* Sr<sub>3</sub>K<sub>2</sub>I<sub>8</sub> (space group C2/m): r2SCAN+rVV10 shifted to the HSE06 gap refractive index n (λ → ∞) 1.77, electronic dielectric constant 3.14, real part of the complex refractive index at 589 nm 1.82, Δn(λ → ∞) 0.003, birefringence at 589 nm 0.003, Abbe's number 25
* ordered Hf<sub>0.5</sub>Zr<sub>0.5</sub>Ga<sub>3</sub> (space group P4/mmm): DFT-r2SCAN V<sub>zz</sub>(Zr) 0.82 ×10²¹ V/m², asymmetry parameter of the electric field gradient at Zr 0.00, unsigned quadrupole coupling constant (QCC) of Zr 3.48 MHz, highest NQR transition frequency for Zr 1.05 MHz